DFT results

Crystal; Space group; observed; Method; Result
V2CoRhGe2; Pm; -; DFT-r2SCAN; "m_e* at 23° from [101] 0.49 mₑ; m_e* perpendicular to that axis 0.48 mₑ"
alluaudite-type Na3In2(PO4)3; -; density = 4.048 g/cm³ (monoclinic, X-ray density); DFT-r2SCAN; "convex hull distance ΔE_hull 0.0 meV/atom; atomisation energy per atom 4.97 eV/atom; density 4.04 g/cc"
Sr2InAl; P4/mmm; -; DFT-r2SCAN; "In 5s PDOS per atom integrated over occupied states 1.6; centroid of the occupied In 5s PDOS (E_F = 0) -5.18 eV; In 5p PDOS per atom integrated over occupied states 2.7; centroid of the occupied In 5p PDOS (E_F = 0) -1.21 eV; Al 3p PDOS per atom integrated over occupied states 2.6; centroid of the occupied Al 3p PDOS (E_F = 0) -1.15 eV"
CaTiVO5; C2/c; -; r²SCAN+U; Θ_CW 7.0 K
ordered K1.5Na0.5SnO3; C2/m; -; DFT-r2SCAN; m_e* 0.38 mₑ
CaGaGe; Imm2; -; DFT-r2SCAN; "unsigned quadrupole coupling constant (QCC) of Ge 28.7 MHz; position of the highest-frequency peak in the germanium NQR spectrum 4.77 MHz"
Sc3Zr2Cu3; Immm; -; DFT-r2SCAN; "V_zz(Zr) 10.6 ×10²¹ V/m²; Zr quadrupolar asymmetry parameter η_Q 0.03; unsigned quadrupole coupling constant (QCC) of Zr 45.1 MHz; position of the highest-frequency peak in the zirconium NQR spectrum 13.5 MHz"
TiTa3B8; P6/mmm; -; DFT-r2SCAN; "plasma frequency 7.15 eV; RMS Fermi velocity 8.40 ×10⁵ m/s; ρλ 8.41 ×10⁻¹⁶ Ω m²; minimum unscreened plasma frequency 6.19 eV; Drude plasma energy (maximum over directions) 7.59 eV; ρλ along the most favorable axis 7.55 ×10⁻¹⁶ Ω m²"